Computed values

Compound; Space group; Case; Method; Remark; Result
Ti-Fe-Co-In compound Ti8FeCo3In4; #1; at p = 12 GPa; DFT (PBEsol); -; electronic density of states near the Fermi level (within about 0.4 eV) 0.889 states/eV per atom
Mg-Cu-Ni-In compound MgCuNiIn; #216; -; rSCAN; -; ΔHf -0.2 eV atom⁻¹
Ti-Ta-Ru compound Ti2TaRu; #40; -; DFT-LDA; -; electronic density of states near the Fermi level (within about 0.2 eV) 1.120 states/eV per atom
magnesium cobalt copper oxide Mg2CoCuO6; #146; in the unit cell of Mg2IrCuO6; DFT-LDA; -; "electronic density of states near the Fermi level (within about 0.2 eV) 0.854 states/eV per atom; electron spin polarization in an energy window around EF -6.19 %; highest spin magnetic moment among all atomic sites 1.095 μ_B"
potassium tungsten osmium oxide KWOsO6; #149; -; LDA+U; -; magnetization M 0.3 μB/atom
C8H7ClO2Ru; P-1; +1% biaxial strain in the (001) plane; B1WC; -; calculated minimum direct band gap 3.985 eV
lithium zinc titanium oxide Li2ZnTi3O8; #198; ε_biax = +1.6% in the (001) plane; DFT (PBEsol); -; "lowest zone-centre optic mode frequency (negative when imaginary) 87.25 cm-1; average electronic part of the relative permittivity 4.978; directionally averaged long-wavelength refractive index 2.231"
MgZn4SSe4; #160; ε_biax = +1.5% in the (10-10) plane; r2SCAN meta-GGA; -; "harmonic average of the effective mass of holes over crystal directions 0.387 m_0; E_strained − E_unstrained 3.366 meV/atom; average in-plane stress (tensile positive) 1.655 GPa"
Sr2AgO2I; R-3m; -; r2SCAN meta-GGA; -; bulk elastic modulus 50 GPa
sodium iron ruthenium oxide Na2FeRuO6; #148; -; TM; doubtful: it includes the strain energy of another functional's geometry; ΔHf -1.3 eV atom⁻¹
rubidium iron aluminum fluoride RbFeAlF6; #74; -; r2SCAN meta-GGA; -; magnetization M 0.0 μB/atom
Ni-Rh-Pt compound Ni3RhPt2; #156; -; MACE-MPA-0 (machine-learned potential); -; ΔHf 0.1 eV atom⁻¹
chromium ruthenium phosphide CrRuP; #62; -; SevenNet-l3i5 (machine-learned potential); -; "G_VRH 48.62 GPa; modulus of elasticity (Hill average) 132.3 GPa; Poisson's ratio (Hill) 0.360; polycrystalline longitudinal sound velocity 5.357 km s⁻¹; isotropic aggregate VS 2.502 km s⁻¹; θD^el 355.6 K"
Zn3SSeTe; #44; -; DFT (PBEsol); -; harmonic average of the effective mass of holes over crystal directions 0.231 m_0
C2H6Cl2SO; #4; -; rVV10; -; "G_VRH 5.38 GPa; modulus of elasticity (Hill average) 13.97 GPa; Poisson's ratio (Hill) 0.299"
MnCO3; #13; up-up-down spin configuration; DFT-LDA; -; magnetization M 0.3 μB/atom
bismuth thallium iron oxide BiTl2FeO6; #1; all spins aligned parallel; HISS; -; magnetization M 0.5 μB/atom
La4AsS7; #115; -; r2SCAN meta-GGA; -; "elastic constant C33 144.3 GPa; elastic constant C44 40.85 GPa; Poisson's ratio (Hill) 0.283; polycrystalline longitudinal sound velocity 5.194 km s⁻¹; isotropic aggregate VS 2.857 km s⁻¹; θD^el 333.3 K"
TiPt2Se3Te3; P31m; -1.2% biaxial strain in the (0001) plane; r2SCAN+D3(BJ); -; atomic volume 25 A^3/atom
BaNiC2O6; #166; -; HISS; not the ground state; highest spin magnetic moment among all atomic sites 1.810 μ_B
Li-Zr-Pd-Al compound LiZrPdAl; #215; -; r2SCAN meta-GGA; -; electronic density of states near the Fermi level (within about 0.4 eV) 0.273 states/eV per atom
hafnium selenide HfSe3; #11; [010] axis strained uniaxially by -1.5%; rev-vdW-DF2; -; atomic volume 23 A^3/atom
vanadium molybdenum silicide V3Mo3Si2; #155; -; HSE06 hybrid DFT; -; electronic density of states near the Fermi level (within about 0.2 eV) 0.281 states/eV per atom
beta-USi2; #191; ε_biax = +2% in the (10-10) plane; PBEsol+SOC; -; magnetization M 0.4 μB/atom